{"compound": "GaAs (gallium arsenide)", "space_group": "F-43m", "system": "ordered alloy with C substituting for 1 of 8 Ga atoms, neutral Ga7CAs8 supercell, space group F-43m, uniaxial tension along [111], all other stress components relaxed", "method": "HSE06 on r²SCAN geometries", "remark": "the structure may change to another form before the highest stress; on a coarse k-mesh that may miss the band edges", "band gap (from the highest filled to the lowest empty level, so zero if the guest adds carriers, at r2SCAN's highest stress) [eV]": 0.00}
{"compound": "Σ25 (430)[001] symmetric tilt grain boundary in diamond-cubic C", "method": "HSE06", "remark": "from thin grains and few k-points, so it can be tenths of an eV off", "theoretical band gap [eV]": 4.35, "highest occupied level relative to the bulk valence band maximum [eV]": 0.05, "lowest empty level relative to the bulk conduction band minimum [eV]": -0.96}